With r2SCAN meta-GGA, we obtain for Ba3CeRe2N8 (P-3m1, no. 164) a mean atoms-in-molecules (AIM) charge on Ba of 1.52 e, a mean atoms-in-molecules (AIM) charge on Ce of 2.15 e, a mean atoms-in-molecules (AIM) charge on Re of 2.23 e and a mean atoms-in-molecules (AIM) charge on N of -1.40 e.